formula & space group & case & method & remark & result \\
\hline
β-Si3N4 & P63/m & O on N's site next to a vacancy of N, charge -1, spin 1/2, on the N site with 3 Si at a mean 1.73 Å and the N site with 3 Si at a mean 1.74 Å, about Cs symmetry, nucleus: Si with 4 N at 1.72 to 1.75 Å, 3.14 Å from the atom with the most spin, mean of 2 alike & r2SCAN on HSE06 geometries & - & spin-up minus spin-down electron count in the atom's Voronoi cell 0.003 electrons \\
antipolar orthorhombic (Pbca) Hf0.5Zr0.5O2 with Ca on 6.25% of the cation sites and W on 6.25% of the cation sites & - & stress-free, one quasi-random Hf14Zr14Ca2W2O64 cell & r2SCAN+rVV10 & not checked against measurements & shortest axis of the pseudocubic unit cell 5.020 angstrom; intermediate pseudo-cubic cell parameter 5.077 angstrom; longest pseudocubic lattice parameter 5.236 angstrom \\
gaseous InMe2(OMe)⁻ & - & doublet, anion of: methoxodimethylindium & ωB97X-D3(BJ) & - & sum of Hirshfeld atomic spin populations over the methoxo ligand 0.06 \\
bare Ru(0001) surface & - & band of the skeletal bend at N bonded to two C and two Ru (mixed with the skeletal bend at Ru bonded to N and 9 Ru; the 3rd highest in wavenumber of 3 such; one mode per cell) at the reacting site before the step NMe2* + H* → HNMe2 (earlier: HNMe2 dissociates at a bond to H), in-plane cell area of 1.0 nm² & r2SCAN+rVV10 & not checked against measurements & integrated IR absorption intensity per cell, polarised along the surface normal 0.0 km/mol \\
interstitially dissolved O at the [1-10] symmetric tilt Σ3 (112) grain boundary in CsCl-type RhAl & - & solute coverage of one atom per 0.87 nm² & RPBE & not checked against measurements & most negative segregation energy from an interstitial site in bulk RhAl (negative if segregation is favoured) -1.56 eV \\
an α-In2Se3-type monolayer of In2S3 & - & at -2% biaxial strain, relaxed from a polar start, fourfold metal below and sixfold above & HSE06 on r2SCAN+rVV10 geometries & not checked against measurements; another form is lower than the polar one & vertical 2D polarization (up is positive) -15.28 pC/m; electrostatic potential jump across the slab, top minus bottom vacuum -1.726 V \\
aqueous cleavage of the Si-B bond of SiH2(OH)-BH3⁻ (a cluster model of boron-doped silicon) by water & - & in neat water with 3 additional explicit waters, direct route without adduct formation & ωB97M-V/SMD//B3LYP-D4 & this method missed its lab check & electronic energy change on forming the reactant complex from the isolated reactants -31.3 kJ/mol; electronic energy of the first transition state relative to the separated reactants (H transfer) 104.7 kJ/mol; electronic energy of the intermediate relative to the separated reactants (with the bond whole) -0.8 kJ/mol; electronic energy of the second transition state relative to the separated reactants (Si-O forms and Si-B breaks) 6.3 kJ/mol; ΔEel(separated reactants → product complex) -124.3 kJ/mol \\
Ir(111) with adsorbed O2 and no other surface species or termination layer & - & molecularly adsorbed at 0.98 per nm² & rev-vdW-DF2 & - & shortest bond from adsorbate O to surface Ir 1.98 angstrom \\
amorphous In-Zn oxide (In:Zn = 2:1) & - & Zn atom (neighbours O at 1.92, 1.96 and 1.97 Å; H at 1.72 Å; nearest metal In at 3.05 Å; 1.72 Å from the defect) at interstitial H (charge -1; as H on metal; nearest metals Zn at 1.7 Å, In at 1.8 Å, Zn at 3.0 Å, In at 3.2 Å and In at 3.3 Å) & LAK on r2SCAN geometries & such values missed their lab check; a learned potential made the glass; usually not the lowest form at this charge & nuclear quadrupole coupling constant C_Q of ⁶⁷Zn -19.8 MHz; quadrupolar asymmetry parameter ηQ 0.66 \\
B-substituted wurtzite GaN (4.17% cation-site substitution) & - & (0001) thin film under +3% biaxial strain, one quasirandom Ga46B2N48 supercell, monodomain state & DFT (r2SCAN) & the same calculation in r2SCAN+rVV10 missed its lab check & d33,eff of a clamped film along the film normal 3.03 pm/V \\
gallium zinc oxide (amorphous, 1 Ga per 5 Zn) & - & Zn atom (bonded to 4 O; to 5 O without the defect; 3.99 Å from the defect) at an O vacancy (charge +2; the missing O was bonded to 4 Zn; nearest metals Zn at 1.9 Å, Zn at 2.4 Å, Zn at 2.7 Å, Zn at 2.8 Å and Ga at 3.1 Å) & HSE06 on r2SCAN geometries & such values missed their lab check; a learned potential made the glass; includes a lasting rearrangement of the glass; the sign means little, as η is near 1 & nuclear quadrupole coupling constant C_Q of ⁶⁷Zn 21.0 MHz \\
indium zinc oxide (amorphous, 1 In per 5 Zn) & - & O atom (bonded to 4 Zn; 2.71 Å from the defect) at interstitial H (charge +1; as a hydroxyl; nearest metals Zn at 2.4 Å, Zn at 2.5 Å, Zn at 2.5 Å, Zn at 2.6 Å and Zn at 2.7 Å) & DFT (r2SCAN) & such values missed their lab check; a learned potential made the glass; includes a lasting rearrangement of the glass & electric quadrupole coupling constant C_Q of the O-17 nucleus 2.26 MHz; quadrupolar asymmetry parameter ηQ 0.82 \\
TeZn & F-43m & 1/2[1-10](111) slip, shuffle-type slip, 10×10²⁰ e⁻/cm³ of free carriers & DFT (r2SCAN) & not checked against measurements & unstable SFE with both in-plane and out-of-plane relaxation 404 mJ/m²; u_max/u_slip on the γ-line, relaxed both normal to the plane and sideways 0.5 \\
HfO4Zr & Pc & H_i–O_i complex, polar orthorhombic phase, Hf and Zr in alternate (001) planes, charge -1, at a 3-fold site of O, C1 symmetry, local vibrational mode: the 2nd highest of 3 found about its light atoms, a bend or wag of H across its bond to O & DFT (r2SCAN) & further local modes may be missing & harmonic ¹⁶O → ¹⁸O isotope shift for the defect O atom -2.7 cm^-1 \\
the aqueous cleavage of the Si-N bond of Si(NHSiH3)(NH2)2-NHSiH3 (a cluster model of silicon nitride) by water & - & 3 further explicit waters, in pure water, associative path & ωB97M-V/C-PCM//B3LYP-D4 & this method missed its lab check & relative free energy of the product complex (PC) at 25 °C, with the sum of the isolated reactants set to zero -24.7 kJ/mol \\
amorphous 2:1:1 indium-gallium-zinc oxide & - & Ga atom (bonded to 4 O; 3.37 Å from the defect) at an O vacancy holding one H (charge +1; as H on metal; the missing O was bonded to 1 Ga and 2 Zn; nearest metals Ga at 1.9 Å, Zn at 2.0 Å, Zn at 2.8 Å, Zn at 3.0 Å and Zn at 3.3 Å) & HSE06 on r2SCAN geometries & such values missed their lab check; a learned potential made the glass & NQCC C_Q for Ga-71 10.9 MHz \\
indium zinc oxide (amorphous, 5 In per 1 Zn) & - & O atom (bonded to 4 In; 2.88 Å from the defect) at an O vacancy holding one H (charge +1; as H on metal; the missing O was bonded to 4 In; nearest metals In at 2.0 Å, In at 2.2 Å, In at 2.8 Å, In at 3.0 Å and In at 3.6 Å) & DFT (r2SCAN) & such values missed their lab check; a learned potential made the glass & electric quadrupole coupling constant C_Q of the O-17 nucleus -1.94 MHz; quadrupolar asymmetry parameter ηQ 0.17 \\
bare TiN(100) & - & MoO2Br2 adsorbed on a full inhibitor layer of butanethiol (bound by BuSH → C4H9S* + ½ H2; 5.6 per nm²), 1.78 nm² cell & optB88-vdW//r2SCAN+rVV10 & not checked against measurements; the reference layer relaxed to a lower form & molecular adsorption energy (negative if bound) -0.47 eV \\
bare Mo(110) surface & - & reaction Mo(PhEt)2 → C16H19Mo* + H* (by C-H scission; Mo(PhEt)2 = bis(ethylbenzene)molybdenum) at a full inhibitor layer of butanethiol (bound by BuSH → C4H9S* + ½ H2; 5.9 per nm²), at a gas pressure of 10 Pa, in a 1.54 nm² simulation cell & transition-state theory on r2SCAN+rVV10 & not checked against measurements; from a constrained structure, not a true saddle; the inhibitors move aside, over an unknown barrier; with estimated vibrations & activation energy of the reaction from the adsorbed state, from the local Arrhenius slope at 250 °C 4.35 eV; lg(A/s⁻¹) for the forward reaction of the adsorbed reactant, T = 250 °C 12.5; common logarithm of the forward reaction rate coefficient (per second, from the adsorbed state) at 250 °C -29.4 \\
aminated m-HfO2(001) surface with 3.8 bridging NH2 and 3.8 bridging OH groups per nm², following uptake of 3.8 HCl molecules per nm² & - & surface area of 1.05 nm² per cell & r2SCAN+rVV10 & a rebuilt layer, which a real surface needn't reach; from a provisional projection; the starting surface has a lower form & average ICOHP of the Cl-Hf bonds for added Cl coordinated to 2 Hf -2.65 eV; avg. Cl-Hf bond order from ICOBI, added Cl on 2 Hf 0.38 \\
an isolated pair of neutral Xe and Os atoms & - & lowest electronic state found, positive if the Os end is positive & scalar-relativistic r2SCAN & - & net electric dipole at a pair distance of 0.4 Å 0.53 D; net electric dipole at a pair distance of 0.45 Å 0.73 D; net electric dipole at a pair distance of 0.5 Å 0.47 D; net electric dipole at a pair distance of 0.6 Å -3.68 D; net electric dipole at a pair distance of 0.7 Å -5.04 D; net electric dipole at a pair distance of 0.8 Å -5.13 D \\
MgO & Fm-3m & N_O & DFT (r2SCAN) & - & shortest N–Mg separation, defect charge +2 2.23 angstrom; off-center displacement of N (charge state +2) 0.00 angstrom; shortest N–Mg separation, defect charge +1 2.20 angstrom; off-center displacement of N (charge state +1) 0.00 angstrom \\
HCHO adsorbed on the Rh(211) surface & - & - & rev-vdW-DF2 & - & adsorption-induced change in zero-point energy 0.05 eV; net adsorbate charge (Bader partitioning of the electron density) -0.36 e; work function change upon adsorption at one adsorbate per 1.07 nm² 0.00 eV; highest unscaled harmonic adsorbate frequency ω_max 2922 cm^-1 \\
bixbyite In2O3 & Ia-3 & Al on In's site next to C on O's site, charge +2, on the In site with 6 O at 2.13 to 2.23 Å, atom: Al with 3 O at 1.77 to 1.78 Å, 1 C at 1.91 Å and 2 In at 2.85 to 2.87 Å, part of the defect & HSE06 ΔSCF on r2SCAN geometries & such values missed their lab check, which had only other elements & ΔEB(Al 2p) relative to Al_In (q = 0) -0.02 eV \\
Hf2Si & I4/mcm & at the r2SCAN equilibrium geometry & LAK + Boltzmann transport with a constant mean free path & the same calculation in r2SCAN missed its lab check; so anisotropic that a polycrystal's value can lie far from the mean & apparent Hall density at T = 295 K based on the magnitude of the average RH 1.35 ×10²² cm⁻³; ratio of Hall mobility to mean free path (in nm) at 295 K 2.18 cm² V⁻¹ s⁻¹ \\
a free-standing (100) film of 6 cation layers cut from antipolar orthorhombic (Pbca) ZrO2 & - & indexed on a 10.1 × 5.3 × 5.1 Å cell, with 2 HF taken up on each face per 27 Å² cell & one-shot HSE06 on r2SCAN+rVV10 orbitals and geometries & not checked against measurements; sensitive to the arrangement of H; the k-mesh can miss a band edge & bulk-referenced electron affinity (average of the two surfaces) 3.21 eV \\
CuAl2 & I4/mcm & Ge on Cu's site & PBEsol on r2SCAN geometries & not checked against measurements & E_sol(Ge), μ_Ge = E_bulk(Ge), μ_Cu = E_bulk(Cu) 1.01 eV \\
CHOH* fragmentation step giving CH* + OH* on an IrAl(110) slab with an Al/Ir mixed termination & - & - & harmonic transition-state theory on optB88-vdW//rev-vdW-DF2 & the same calculation in rev-vdW-DF2 missed its lab check on barriers & log10 of the forward rate constant in s⁻¹ at 200 °C 9.0; log10 of the forward rate constant in s⁻¹ at 300 °C 9.7; log10 of the forward rate constant in s⁻¹ at 400 °C 10.2; log10 of the reverse rate coefficient in s⁻¹ per surface site at 300 °C, for unit coverages of the reacting species 7.0 \\
tetragonal (P42/nmc) ZrO2 with Y on 12.5% of the cation sites and compensating vacancies on 3.12% of the O sites, with the dopants clustered on neighbouring sites & - & no applied stress or strain, modeled with a Zr28Y4O62 cell & hybrid DFT (HSE06) & the same calculation in r2SCAN+rVV10 missed its lab check & average clamped static dielectric constant 53.8; smallest eigenvalue of the static εr tensor at zero strain change 21.1; middle principal static relative permittivity at fixed strain 58.2; highest principal static relative permittivity at constant strain 82.2 \\
a-InGaZnO4 at a low density of 5.24 g/cm³ & - & In atom (bonded to 6 O; 2.68 Å from the defect) at interstitial H (charge +1; as a hydroxyl; nearest metals In at 2.6 Å, In at 2.7 Å, In at 2.7 Å, Zn at 2.7 Å and Zn at 3.6 Å) & DFT (r2SCAN) & such values missed their lab check, which had only other elements; a learned potential made the glass & ¹¹⁵In NMR quadrupolar coupling parameter C_Q -50 MHz; quadrupolar asymmetry parameter ηQ 0.68 \\
amorphous WO3 with 4.1 × 10¹⁴ OH/cm² (model of W native oxide) & - & reaction O-H* + RuO4 → O-RuO3(OH)*, at a gas pressure of 10 Pa, in a 1.46 nm² simulation cell & transition-state theory on optB88-vdW//r2SCAN+rVV10 & r2SCAN+rVV10 missed its lab check on sticking probabilities; a lower path may exist; one patch of a glass that a learned potential made; with estimated vibrations & common logarithm of the forward reaction rate coefficient (per second, from the adsorbed state) at 250 °C 0.3 \\
AlRu & Pm-3m & suspended (100)-oriented film, 0.45 nm in thickness,, 3 atomic planes, both outermost planes Al, [011] transport at 300 K & PBEsol on rescaled r2SCAN geometries & not checked against measurements & ballistic conductance per unit width at E − EF = -0.2 eV 2.27 G₀/nm; ballistic conductance per unit width at E − EF = -0.1 eV 2.61 G₀/nm; ballistic conductance per unit width at E − EF = +0.1 eV 3.66 G₀/nm; ballistic conductance per unit width at E − EF = +0.2 eV 4.46 G₀/nm \\